Crystal, Case, Theory, Remark, Weight of the assigned motion in the band [%]
α-cristobalite SiO2(101) surface with 4.9 single silanol groups per nm², "band of the rock of CH3 bonded to C (mixed with the C-C stretch of CH3 bonded to C; the 2nd highest in wavenumber of 3 such; 5 modes per cell) at the reacting site after the step O-H* + Mo(NtBu)2(NMe2)2 → O-Mo(NtBu)2(NMe2)* + HNMe2, 1.6 nm² cell", r²SCAN+rVV10, the product may have lower forms, 67